a collision-limit estimate on ωB97M-V//PBE0-D3(BJ) run on gas-phase reaction SeMe(CF3) → SeMe + CF3 (remark: not checked against measurements) finished: upper-limit estimate of log10(k_∞ / s⁻¹) at T = 200 °C = -11.5, upper-limit estimate of log10(k_∞ / s⁻¹) at T = 300 °C = -6.3, upper-limit estimate of log10(k_∞ / s⁻¹) at T = 400 °C = -2.6
r²SCAN run on amorphous InGaZnO4 (cooled at 3 K/ps), Ga atom (bonded to 4 O at 1.80 to 1.89 Å), defect-free, quenched sample 1 (remark: such values missed their lab check; a learned potential made the glass) finished: ⁷¹Ga quadrupole coupling C_Q (eQV_zz/h) = -26.0 MHz, EFG tensor asymmetry = 0.56